Calculated properties

When ZrHf2N4 in Pnma is calculated with the study of doping limits (r2SCAN, against HSE06's band edges), the p-type Fermi-level pinning energy above the valence-band maximum is 0.50 eV and the depth of the n-type pinning level below the bottom of the conduction band is -1.132 eV.
When monoclinic WY2O6 is calculated with the study of doping limits (r2SCAN, against HSE06's band edges), the p-type Fermi-level pinning energy above the valence-band maximum is 1.49 eV.
When TaAlO4 in C2/m is calculated with the study of doping limits (r2SCAN, against HSE06's band edges), the p-type Fermi-level pinning energy above the valence-band maximum is 1.85 eV and the depth of the n-type pinning level below the bottom of the conduction band is 0.14 eV.
We ran the study of doping limits (r2SCAN, against HSE06's band edges) on Sn3Na2O7 in Pnma and found that its p-type Fermi-level pinning energy above the valence-band maximum is 1.63 eV and its depth of the n-type pinning level below the bottom of the conduction band is 0.02 eV.